## AsS4Th5 [Immm, No. 71]
DFT (r2SCAN) results
width of the photon-energy range with hyperbolic dispersion: 0.00 eV
mean imaginary part of the interband dielectric function from 800 to 2500 nm: 28

## BHf4N2 [Cmcm, No. 63]
DFT (r2SCAN) results
width of the photon-energy range with hyperbolic dispersion: 0.00 eV
mean imaginary part of the interband dielectric function from 800 to 2500 nm: 30

## Mo4Nb3W4 [C2/m, No. 12]
DFT (r2SCAN) results
width of the photon-energy range with hyperbolic dispersion: 0.00 eV
mean imaginary part of the interband dielectric function from 800 to 2500 nm: 35

## SrRuAsF [P4/nmm]
DFT (r2SCAN) results
width of the photon-energy range with hyperbolic dispersion: 0.26 eV
mean imaginary part of the interband dielectric function from 800 to 2500 nm: 4.0

## PdCuIn4 [P4/mmm]
DFT (r2SCAN) results
width of the photon-energy range with hyperbolic dispersion: 0.00 eV
mean imaginary part of the interband dielectric function from 800 to 2500 nm: 35

## Au3Ca2Sr [Cmmm, No. 65]
DFT (r2SCAN) results
width of the photon-energy range with hyperbolic dispersion: 0.00 eV
mean imaginary part of the interband dielectric function from 800 to 2500 nm: 7.9

## PdPtScY [Amm2, No. 38]
DFT (r2SCAN) results
width of the photon-energy range with hyperbolic dispersion: 0.00 eV
mean imaginary part of the interband dielectric function from 800 to 2500 nm: 31

## In4Pd [P4/mmm, No. 123]
DFT (r2SCAN) results
width of the photon-energy range with hyperbolic dispersion: 0.00 eV
mean imaginary part of the interband dielectric function from 800 to 2500 nm: 39

## AlNbRu2 [P4/mmm, No. 123]
DFT (r2SCAN) results
width of the photon-energy range with hyperbolic dispersion: 0.00 eV
mean imaginary part of the interband dielectric function from 800 to 2500 nm: 20

## BiPPd3 [Pnma, No. 62]
DFT (r2SCAN) results
width of the photon-energy range with hyperbolic dispersion: 0.00 eV
mean imaginary part of the interband dielectric function from 800 to 2500 nm: 51

## AsCaSb [Cmcm, No. 63]
r²SCAN+rVV10 results
width of the photon-energy range with hyperbolic dispersion: 1.54 eV
mean imaginary part of the interband dielectric function from 800 to 2500 nm: 29

## BaGa5Pd2 [Immm, No. 71]
DFT (r2SCAN) results
width of the photon-energy range with hyperbolic dispersion: 0.00 eV
mean imaginary part of the interband dielectric function from 800 to 2500 nm: 45